First-principles data

We ran r2SCAN+rVV10 on tetragonal (P42/nmc) ZrO2 with Sr on 6.25% of the cation sites and W on 6.25% of the cation sites (stress-free, one quasi-random Zr28Sr2W2O64 cell) and found that its mean Born effective charge of Sr is 2.59 e, its mean Born effective charge of Zr is 5.45 e, its mean Born effective charge of W is 6.48 e and its mean Born effective charge of O is -2.67 e. We ran HSE on dangling bond on a germanium atom with two Ge and one O nearest neighbors, in the vicinity of the SiO₂/Ge(001) interface (0.6 Å from interface 1 on the Ge side) (remark: one site in one model; this method missed its lab check) and found that its isotropic Ge-73 hyperfine coupling of the atom with the most spin (charge state 0) is -234.2 MHz. We ran ωB97M-V//r2SCAN+rVV10 on TaCl₅ adsorbed at the bare (001) face of monoclinic HfO₂ (molecular adsorption, coverage 0.95 nm⁻²) (remark: not checked against measurements; the surface is metastable, as it has a lower form; at best metastable, as a reacted form is lower in r2SCAN+rVV10) and found that its adsorption energy (negative if bound) is -3.71 eV. We ran HSE06 on r2SCAN geometries on an O atom (bonded to 2 In and 1 Ga; 2.64 Å from the defect) at interstitial H (charge -1; as a hydroxyl; nearest metals Zn at 2.6 Å, In at 2.7 Å, In at 3.0 Å, In at 3.1 Å and In at 3.1 Å) in a-InGaZnO (In:Ga:Zn = 2:1:1) (remark: such values missed their lab check; a learned potential made the glass; metals trap two of the electrons, and in HSE06 such forms are almost never as stable as charge +1; includes a lasting rearrangement of the glass) and found that its quadrupole coupling C_Q of ¹⁷O is 3.97 MHz. When the reaction Cu* + Cl* + dmpe(g) → Cu vacancy + CuCl(dmpe)(g) (dmpe = 1,2-bis(dimethylphosphino)ethane) at a top Cu atom (originally bonded to 3 Cl) on (110) CuCl surface (lateral cell area of 1.60 nm²) is calculated with HSE06-D3(BJ)//r2SCAN+rVV10 (remark: not checked against measurements; the whole slab distorted, so it may not be the real surface), the overall reaction energy per atom removed is 0.26 eV. When a Ga vacancy near the GaN(0001)/Al₂SiO₅ interface (6.1 Å into the GaN from interface 1 (Ga-face (0001) GaN against Al₂SiO₅), site bonded to 4 N) is calculated with HSE (remark: one site in one model; this method missed its lab check), the transition level above valence band of GaN (0/-1) is 1.31 eV, the transition level below conduction band of GaN (0/-1) is 1.90 eV, the transition level above valence band of amorphous Al2SiO5 (0/-1) is 2.09 eV, the transition level below conduction band of amorphous Al2SiO5 (0/-1) is 3.62 eV, the transition level above valence band of GaN (-1/-2) is 1.75 eV and the transition level below conduction band of GaN (-1/-2) is 1.46 eV. We ran HSE on Er replacing Ga in alpha-Ga₂O₃ (space group R-3c, rhombohedral) (chemical potentials referenced to the elemental phases) (remark: the guest's 4f shell is frozen; not checked against measurements) and found that its formation energy with Fermi level in mid gap is -3.02 eV, its most stable charge with Fermi level in mid gap is 0.00 e and its formation energy with Fermi level at valence band top (charge 0) is -3.02 eV. When InGaZnO4 (R3m) with As on 11.1% of the Zn sites (1.4×10²¹ cm⁻³) (crystal with Ga and Zn in separate layers, periodic array of neutral dopants, at the undoped r2SCAN lattice, site symmetry 1, no spin-orbit coupling) is calculated with LAK on r2SCAN geometries (remark: the same calculation in HSE06 missed its lab check; another form is close in energy, and other methods may prefer it), the optical effective mass along c (undoped host with as many electrons in rigid bands) is 0.518 m_e and the optical effective mass perpendicular to c (undoped host with as many electrons in rigid bands) is 0.444 m_e. We ran r2SCAN+rVV10 on a polar Pca2_1 Hf₀.₅Zr₀.₅O₂(001) slab between the N faces of two ZrN(111) electrodes shorted together (8 cation planes thick, ordered alloy, rock-salt ZrN strained to fit the film, abrupt single-domain model, polarization counted from cubic fluorite, at the interface that the polarization points toward) (remark: not checked against measurements; the electrode is strained by up to 6.7%; an electrode reconstructed; the film reconstructed here) and found that its areal density of contacts from the film's Hf to the electrode's N is 3.8 per nm², its shortest length of contacts from the film's Hf to the electrode's N is 2.08 Å, its mean length of contacts from the film's Hf to the electrode's N is 2.11 Å, its areal density of contacts from the film's Hf to the electrode's Zr is 15.1 per nm², its shortest length of contacts from the film's Hf to the electrode's Zr is 3.00 Å and its mean length of contacts from the film's Hf to the electrode's Zr is 3.67 Å. We ran r2SCAN-D4/SMD//B3LYP-D4 on H₂O₂/HF oxidation of the Ge-Ge bond in Ge(GeH₃)₃-GeH₃, a cluster model of germanium, in water (concerted oxidation pathway, 3 extra explicit waters, 1 mol L⁻¹ pre-associated etchant) (remark: this method missed its lab check; the change with temperature is unreliable; B3LYP-D4 and ωB97M-V disagree, so the saddle may be misplaced; ωB97M-V's barriers for Ge and SiGe are far above those from measured etch rates) and found that its log10 of the Eyring rate per bond in s⁻¹ (80 °C, 1 mol/L of preassociated etchant) is -3.6. When an O atom (bonded to 4 In; 3.83 Å from the defect) at interstitial H (charge +1; as a hydroxyl; nearest metals In at 2.5 Å, In at 2.7 Å, In at 2.9 Å, In at 3.0 Å and In at 3.1 Å) in a-InGaO (In:Ga = 3:1) is calculated with r²SCAN (remark: such values missed their lab check; a learned potential made the glass), the quadrupole coupling C_Q of ¹⁷O is 1.36 MHz and the field-gradient asymmetry η is 0.89. When interstitial O near SiO₂ on the (0001) and (000-1) faces of 4H-SiC (0.3 Å into the 4H-SiC from interface 1 (4H-SiC Si face (0001) against SiO₂), q=0 bonding 1 C + 1 Si, q=-2 bonding 4 Si) is calculated with HSE (remark: one site in one model; a metastable level; its depth differs with its charge; this method missed its lab check), the vertical level above valence band of 4H-SiC (charge -1 to -2) is 2.15 eV, the relaxation energy after the vertical transition (charge -1 to -2) is 1.09 eV and the mass-weighted displacement ΔQ between the charge states (-1/-2) is 1.9 amu^½ Å. We ran HSE06 on r2SCAN+rVV10 geometries on Be/Ge co-doped rocksalt GaN with 4.17% Be and 4.17% Ge on the cation sites (0 GPa, Ga₄₄Be₂Ge₂N₄₈ quasirandom supercell, single configuration) (remark: not checked against measurements) and found that its highest filled level relative to the wurtzite phase's (aligned at the anions) is 0.07 eV and its lowest empty level relative to the wurtzite phase's (aligned at the anions) is -1.26 eV. We ran DD-PBE0 on HSE06 geometries on Ca replacing Al complexed with H at an interstitial site in wurtzite AlN (space group P6₃mc, hexagonal) (charge -1, spin 1/2, about Cs symmetry, nucleus: Ca with 4 N at 2.19 to 2.24 Å and 1 H at 2.27 Å, part of the defect, 2.27 Å from the atom with the most spin) (remark: this charge is never the stable one) and found that its quadrupole coupling eQVzz/h of ⁴³Ca is -0.89 MHz and its net spin on the atom (in its Voronoi cell) is 0.000 electrons. When a free-standing (210) film of 8 cation layers cut from antipolar orthorhombic (Pbca) ZrO2 (indexed on a 10.1 × 5.3 × 5.1 Å cell, with 6 H2O taken up on each face per 74 Å² cell) is calculated with one-shot HSE06 on r2SCAN+rVV10 orbitals and geometries (remark: the same calculation in r2SCAN+rVV10 missed its lab check), the surface energy (mean of both faces, relative to the crystal and free H2O at 0 K) is -0.23 J/m² and the energy change from the bare film (per H2O taken up, negative if favorable) is -1.334 eV. When an O atom (bonded to 1 Ga and 3 Zn; 2.85 Å from the defect) at an O vacancy holding two H (charge +2; as one H on metal and a hydroxyl; the missing O was bonded to 2 Ga and 2 Zn; nearest metals Ga at 1.9 Å, Zn at 1.9 Å, Ga at 2.4 Å, Zn at 2.5 Å and Zn at 3.3 Å) in amorphous Ga-Zn oxide (Ga:Zn = 2:1) is calculated with LAK on r2SCAN geometries (remark: such values missed their lab check; a learned potential made the glass), the quadrupole coupling C_Q of ¹⁷O is 1.50 MHz.